Crystal; Symmetry; Case; Method; Remark; Bulk modulus [GPa]
PbCd2SnSe4; Pmmm; -; SevenNet-l3i5 (machine-learned potential); -; 53
C4H20B4I2N2O6; P-1; at 3 GPa; MACE-MPA-0+D3(BJ) (machine-learned potential); -; 26
monoclinic Rh4NiPtAl6; C2/m; -; DFT (PBEsol); -; 202
tetragonal ordered NbW0.5Mo0.5; P4/mmm; -; DFT (PBEsol); -; 243
hexagonal ordered Hf0.75Ti0.25P; P-6m2; 50% unlike-species pairs, P-6m2 ordering; PET-OMAD-S (machine-learned potential); -; 146
tetragonal La2CrAlO6; P4/mmm; -; DFT (r2SCAN); not the ground state; 208
hexagonal Hf2CBi; P6_3/mmc; -; hybrid DFT (HSE06); -; 139
monoclinic MgMnCl4; P2/m; -; r²SCAN+rVV10; -; 24